We ran hybrid DFT (HSE06) on a neutral nitrogen vacancy (V_{N}) (next to 3 Mo, 1 Ta and 2 W) in TaWMo2N4 [C2] (24-atom cell, chemical potentials of the pure elements) (remark: doubtful: it includes the strain energy of another functional's geometry) and found that its formation energy is 0.3 eV. We ran BEEF-vdW on a neutral C interstitial in SrAu2Ga2 [P4/nmm] (30-atom cell, from the pure elements) (remark: doubtful: it includes the strain energy of another functional's geometry) and found that its formation energy is 3.1 eV. When a neutral zinc self-interstitial (Zn_{i}) in ordered Mg0.25Cd0.25Zn0.5Se [P3m1] (32-atom cell, chemical potentials of the pure elements) is calculated with r2SCAN+D3(BJ), the formation energy is 2.3 eV. When a neutral C vacancy (next to 3 Mo and 3 Ti) in Ti2ZrMoC4 [R3m] (32-atom cell, from the pure elements) is calculated with DFT-PBEsol, the formation energy is -0.1 eV.